{"compound": "SnSiC", "space_group": "#164", "system": "-3% axial strain in the [1-100] direction", "method": "SOGGA", "density of states within about 0.2 eV of the Fermi level [states/eV per atom]": 0.148, "energy relative to the unstrained cell [meV/atom]": 8.454, "uniaxial stress, positive in tension [GPa]": -5.260}
{"compound": "Ta3Mo3Sb2", "space_group": "#155", "system": "cell parameters taken from V3Mo3Sb2", "method": "r2SCAN meta-GGA", "density of states within about 0.2 eV of the Fermi level [states/eV per atom]": 0.436}
{"compound": "Ca2Pd4SiGeSb2", "space_group": "#38", "system": "cell parameters taken from Ca2Pd4SiGeAs2", "method": "r2SCAN meta-GGA", "density of states within about 0.2 eV of the Fermi level [states/eV per atom]": 0.387}
{"compound": "Mo2CGe", "space_group": "R3m", "method": "HSE06 hybrid DFT", "density of states within about 0.2 eV of the Fermi level [states/eV per atom]": 0.454, "mean Fermi velocity [10⁵ m/s]": 5.522}
{"compound": "Ta5Cr", "space_group": "#12", "method": "GGA-PBEsol", "density of states within about 0.2 eV of the Fermi level [states/eV per atom]": 1.207, "shear modulus (Hill average) [GPa]": 62.66, "Young's modulus (Hill average) [GPa]": 171.2, "Poisson's ratio (Hill average)": 0.366, "longitudinal speed of sound in a polycrystal [km/s]": 4.316, "transverse speed of sound in a polycrystal [km/s]": 1.983}
{"compound": "hexagonal hafnium diboride", "method": "MN12-SX", "density of states within about 0.2 eV of the Fermi level [states/eV per atom]": 0.084}
{"compound": "NbW2Mo", "space_group": "#225", "method": "rSCAN", "density of states within about 0.2 eV of the Fermi level [states/eV per atom]": 0.424, "mean Fermi velocity [10⁵ m/s]": 8.130}
{"compound": "Zn3RhGa2", "space_group": "#71", "method": "HSE06 hybrid DFT", "density of states within about 0.2 eV of the Fermi level [states/eV per atom]": 0.293}
{"compound": "InGeGaTe3", "space_group": "#107", "system": "under biaxial strain of +2% in the (100) plane", "method": "SCAN+rVV10", "remark": "doubtful: the average over energy may be far from the value at the Fermi level itself, and can even change the other way", "density of states within about 0.2 eV of the Fermi level [states/eV per atom]": 0.325}
{"compound": "NiAs-type niobium monosulfide", "space_group": "#194", "system": "-2% axial strain in the [1-100] direction", "method": "HISS", "density of states within about 0.2 eV of the Fermi level [states/eV per atom]": 0.482, "mean Fermi velocity [10⁵ m/s]": 7.588, "energy relative to the unstrained cell [meV/atom]": 4.170, "uniaxial stress, positive in tension [GPa]": -4.745}
{"compound": "Ga4BAs3Sb2", "space_group": "R3m", "system": "on the lattice of Al4BAs3Sb2", "method": "HSE06 hybrid DFT", "density of states within about 0.2 eV of the Fermi level [states/eV per atom]": 0.037}
{"compound": "Tl3H2F", "space_group": "#71", "system": "pressurized to 1.5 GPa", "method": "DFT-LDA", "density of states within about 0.2 eV of the Fermi level [states/eV per atom]": 0.161}